Computed values

## HfNbN<sub>2</sub> (space group P-6m2), 1/1 SL
PBEsol results
cell volume per atom: 10.9 Å^3/atom

## CrCu<sub>3</sub> (space group Fm-3m)
MACE-MPA-0 (machine-learned potential) results
remark: not the ground state
cell volume per atom: 12.8 Å^3/atom

## Cu<sub>6</sub>ZnGa (space group P-6m2)
r2SCAN+SOC results
calculated VBM–CBM gap: 0.00 eV

## GaGeTe (space group C2/m)
r2SCAN+rVV10 results
cell volume per atom: 27.7 Å^3/atom

## LaAgPb (space group P6<sub>3</sub>mc)
HSE06 results
cell volume per atom: 27.6 Å^3/atom

## Nb3Cu2 (space group I4/mmm), at 4 GPa
HISS results
cell volume per atom: 15.3 Å^3/atom

## Pt<sub>3</sub>CuAl<sub>2</sub> (space group P3m1), (0001) biaxial strain, ε<sub>∥</sub> = +3.6%, ε<sub>⊥</sub> = 0
r2SCAN results
near-Fermi-level density of states (DOS, window half-width ≈ 0.2 eV): 0.480 states/eV per atom
elastic strain energy: 39.55 meV atom⁻¹
mean biaxial stress (tension positive): 10.77 GPa

## silver tetrachloroaurate (space group C2/c)
PBEsol+D3 results
calculated VBM–CBM gap: 0.36 eV

## Mo<sub>2</sub>RuCu (space group Fm-3m)
PET-OMat-S (machine-learned potential) results
E<sub>f</sub>: 0.43 eV per atom

## TiNi<sub>4</sub>Cu (space group F-43m), constrained to the ScNi<sub>4</sub>Cu lattice
HSE06 results
remark: without LO-TO splitting
highest-frequency Γ mode without LO–TO splitting: 394 cm^-1

## Rh<sub>5</sub>Co (space group P4/mmm), under 3 GPa pressure
r2SCAN results
remark: doubtful
total magnetic moment per atom: 0.00 Bohr magnetons per atom

## Sr<sub>2</sub>Zn<sub>2</sub>In<sub>2</sub>Cd<sub>3</sub>Ga (space group C2)
rev-vdW-DF2 results
near-Fermi-level density of states (DOS, window half-width ≈ 0.2 eV): 0.448 states/eV per atom

## TaPt<sub>2</sub>SSe<sub>5</sub> (space group P3m1), -0.8% biaxial strain parallel to (0001)
rVV10 results
remark: without LO-TO splitting
highest-frequency Γ mode without LO–TO splitting: 303 cm^-1

## LiZrBi (space group P4/nmm)
PBEsol results
remark: without LO-TO splitting
highest-frequency Γ mode without LO–TO splitting: 298 cm^-1

## TaAlAg<sub>4</sub> (space group F-43m)
MACE-MPA-0 (machine-learned potential) results
E<sub>f</sub>: 0.50 eV per atom

## ordered InP<sub>0.25</sub>As<sub>0.75</sub> (space group I-42m)
r2SCAN+D3(BJ) results
calculated lowest direct band-gap energy E<sub>dir</sub>: 0.301 eV

## Lu<sub>2</sub>C<sub>3</sub>N<sub>6</sub> (space group R32)
PBEsol results
low-frequency dielectric constant: 8.9

## Ru<sub>2</sub>Rh<sub>4</sub>In<sub>5</sub>Ga (space group I4mm), uniaxial strain ∥ [110]: +1%
PET-MAD-S 1.6 (machine-learned potential) results
lowest Γ-point phonon frequency excluding acoustic modes (imaginary reported as negative): 64.87 cm^-1

## Au<sub>3</sub>Tl<sub>2</sub>InO<sub>6</sub> (space group C2/m)
r2SCAN results
E<sub>f</sub>: -0.72 eV per atom

## Ba2AgCuTe2F2 (space group P-4m2, tetragonal), at 1 GPa
r2SCAN results
cell volume per atom: 23.6 Å^3/atom

## TaSe<sub>2</sub>H (space group R3m), constrained to the TaS<sub>2</sub>H lattice
HSE06+D3(BJ) results
calculated VBM–CBM gap: 1.81 eV

## RbHgInF<sub>6</sub> (space group P312)
LDA results
mean electronic dielectric constant ε<sub>∞</sub>: 2.264
long-wavelength index of refraction (isotropic average): 1.505
signed birefringence (n<sub>ε</sub> − n<sub>ω</sub>): -0.115

## Si<sub>3</sub>Ge<sub>2</sub>Sn (space group I-4m2), uniaxial strain ∥ [001]: -1.2%
OFR2 results
elastic strain energy: 0.712 meV atom⁻¹
uniaxial tensile stress (negative in compression): -1.110 GPa

## Ir<sub>5</sub>Ni (space group P4/mmm)
r2SCAN results
cell volume per atom: 13.6 Å^3/atom

## ZnCd<sub>3</sub>Zr<sub>4</sub>Bi<sub>4</sub> (space group I4mm)
PBEsol results
near-Fermi-level density of states (DOS, window half-width ≈ 0.4 eV): 0.492 states/eV per atom
polycrystalline shear modulus in the Voigt-Reuss-Hill approximation: 30.55 GPa
polycrystalline Young's modulus (Hill): 80.25 GPa
c<sub>11</sub>: 129.7 GPa
c<sub>12</sub>: 25.19 GPa
c<sub>13</sub>: 51.76 GPa

## VCu (space group Cmmm)
LDA results
cell volume per atom: 11.9 Å^3/atom

## Ta<sub>2</sub>NbAsP<sub>2</sub> (space group Amm2), uniaxial strain ∥ [001]: -3%
LDA results
near-Fermi-level density of states (DOS, window half-width ≈ 0.2 eV): 0.152 states/eV per atom
elastic strain energy: 10.07 meV atom⁻¹
uniaxial tensile stress (negative in compression): -6.834 GPa

## KRbCu2ZrTe4 (space group P2)
r2SCAN results
lowest Γ-point phonon frequency excluding acoustic modes (imaginary reported as negative): 56.87 cm^-1

## Sm<sub>2</sub>Ag<sub>2</sub>ZnHgGa<sub>4</sub> (space group C222)
PBEsol results
total magnetic moment per atom: 1.16 Bohr magnetons per atom

## BaAu<sub>3</sub>Si (space group R3m)
PET-MAD-S 1.6 (machine-learned potential) results
remark: without LO-TO splitting
highest-frequency Γ mode without LO–TO splitting: 298 cm^-1

## body-centered cubic niobium, -2% biaxial strain parallel to (001)
r2SCAN results
crystallographic density D<sub>x</sub>: 8.727 g/cm³
mean distance to the closest neighbouring atom: 2.844 Å
shortest Nb nearest-neighbour distance: 2.844 Å
maximum first-shell bond length around niobium: 2.844 Å
strain component in the direction normal to (001): 2.246 %
experiment: unstrained Nb (Im-3m): density = 8.57 g/cm³ (at STP)

## Rb<sub>3</sub>SO<sub>4</sub>F (space group P-43m)
SevenNet-l3i5 (machine-learned potential) results
v<sub>L</sub> (polycrystal): 3.657 km s⁻¹
S-wave velocity of the polycrystalline material: 2.052 km s⁻¹
Debye temperature Θ<sub>D</sub> from the average sound velocity: 247.6 K